DFT results

formula, space group, case, theory, remark, result
ordered PbSe₀.₃₇₅Te₀.₆₂₅, Pmm2, "neutral vacancy on the Pb sublattice (site 2 of 6), 32-atom supercell, referenced to the pure elements", HSE06 hybrid DFT, doubtful: it includes the strain energy of another functional's geometry, formation energy E_f 2.39 eV
Ga2SSeTe, Cc, "(010) surface, 6.9 Å film", DFT (PBEsol), -, surface formation energy 0.51 J m-2
Pt₂CuZn intermetallic, P4/mmm, "Pd-on-Cu substitution, 1 out of 8", BLYP, doubtful: it includes the strain energy of another functional's geometry, substitutional energy 0.38 eV
RuIr intermetallic, Cm, "neutral Ir-on-Ru antisite (site 4 of 5), 30-atom supercell", r2SCAN meta-GGA, -, average nearest-neighbor outward relaxation at the defect site 0.009 Å; maximum host-atom displacement Δr_max 0.014 Å
cerium palladium silicide (CePd₂Si₂), -, "(100)-oriented film, film thickness ~8 Å", DFT (PBEsol), doubtful, average DOS within approximately ±0.2 eV of the Fermi level 1.850 states/eV per atom
SnZnGe₂O₆, R3, -, DFT (PBEsol), -, average DOS within approximately ±0.4 eV of the Fermi level 0.130 states/eV per atom
ordered In₀.₈₇₅Al₀.₁₂₅As, Pmm2, "neutral As-on-In antisite (site 3 of 5), 32-atom supercell, referenced to the pure elements", DFT (PBEsol), doubtful: it includes the strain energy of another functional's geometry, formation energy E_f 1.47 eV
sodium gold oxide (Na₃AuO₂), P4₂/mnm, -, HSE06 hybrid DFT, -, computed VBM–CBM gap 3.07 eV
Cs2Tl3Cl5, C2/m, "(100) surface, 13.3 Å film", HSE06 hybrid DFT, -, average nearest-neighbor distance 3.120 Å; film thickness t from the outermost nuclear positions 12.04 Å; shortest interatomic distance d_min 2.929 Å
Bi4Ta2O11, P-1, "Ge substituting for Ta (site 2 of 2), 1 in 4", DFT-LDA, doubtful, total magnetic moment per cell 0.001 Bohr magnetons; largest atomic spin magnetic moment 0.000 Bohr magnetons
In2BSb3, I-4m2, "(100) surface, 8.5 Å film", r2SCAN meta-GGA, -, average DOS within approximately ±0.2 eV of the Fermi level 0.148 states/eV per atom
MgAgSn, F-43m, "(110) surface, 9.1 Å film", r2SCAN meta-GGA, -, surface formation energy 0.85 J m-2
hafnium tantalum carbide (HfTa₃C₂), P-3m1, -, DFT (PBEsol), -, compression modulus 229 GPa
Hg₂SiS₄ (101), I-42m, 15.1 Å thick, DFT-LDA, doubtful: it includes the strain energy of another functional's geometry, surface formation energy 0.23 J m-2
Y₅RuAg₄ intermetallic, -, "(101)-oriented film, ~10 Å thick, indexed on the ordered crystal's axes", r2SCAN meta-GGA, -, WF 3.38 eV
palladium copper gallium oxide (PdCuGaO₄), Imma, "neutral vacancy on the Cu sublattice, 28-atom supercell, referenced to the pure elements", DFT (PBEsol), -, formation energy E_f 1.44 eV
Sc₂Ag₃Ga₂ intermetallic, Cmmm, "(110) face, 12.0 Å thick", DFT (PBEsol), -, average DOS within approximately ±0.2 eV of the Fermi level 0.601 states/eV per atom
ordered Mg₀.₅Zn₀.₅Te (110), I-42d, 6.7 Å thick, r2SCAN meta-GGA, -, CBM depth below vacuum 3.38 eV
cesium sulfide (Cs₂S), Pnma, -, EV93, -, computed largest energy gap near the Fermi level 2.924 eV; computed E_LUMO − E_HOMO 2.924 eV
Sn₃PO₄F₃, P1, "H-on-O substitution (1-fold site), 1 out of 12", MACE-MPA-0 (machine-learned potential), -, substitutional energy 3.19 eV
scandium vanadium chromium oxide (ScVCr₂O₆), R3, -, LMBJ, -, largest atomic spin magnetic moment 2.719 Bohr magnetons
zirconium nickel silicide (ZrNiSi), P4/nmm, -, TM, -, average DOS within approximately ±0.2 eV of the Fermi level 0.596 states/eV per atom
Hf2RhNiCu2Al2, P-4m2, "neutral Ni vacancy, 32-atom cell, from the pure elements", r2SCAN meta-GGA, -, formation energy E_f 1.71 eV
iron niobium oxide (FeNb₂O₆), C2/m, -, SCAN+rVV10, -, net spin moment 0.44 μB per atom
VPt2SSe5, Cm, "sheet, 1 layer", rVV10, -, energy of cleavage 0.47 J m-2
Ba₂GeO₂S₂, P2₁/m, -, DFT (PBEsol), -, polycrystalline shear modulus in the Voigt-Reuss-Hill approximation 21.94 GPa; Hill Young's modulus EH 56.57 GPa; Voigt-Reuss-Hill Poisson ratio ν_VRH 0.289; vL (polycrystal) 3.906 km/s; shear sound speed (polycrystalline) 2.127 km/s
NbNiSn intermetallic, F-43m, "(110) face, 10.5 Å thick", mBEEF, -, average DOS within approximately ±0.2 eV of the Fermi level 0.481 states/eV per atom
La2ScTiO6, P21/c, "(010) surface, 8.5 Å film", r2SCAN+D3(BJ)-ATM, -, CBM depth below vacuum 2.20 eV
yttrium gallium silicide (Y₂GaSi₂), -, "(100)-oriented film, ~8 Å thick, indexed on the ordered crystal's axes", HSE06 hybrid DFT, -, WF 3.62 eV
MgLa₂Cu₂ intermetallic, P4/mbm, "(101) face, 7.0 Å thick", HSE06 hybrid DFT, -, computed VBM–CBM gap 0.00 eV
indium gallium aluminum arsenide (In₂Ga₃Al₃As₈), R3m, "C-on-As substitution (site 5 of 8), doped with 4.17% carbon", r2SCAN meta-GGA, doubtful, computed largest energy gap near the Fermi level 0.652 eV
4H(a)-TaSe₂, -, "Pt-on-Ta substitution (site 1 of 3), 1 out of 16", optB86b-vdW, doubtful: it includes the strain energy of another functional's geometry, substitutional energy 1.78 eV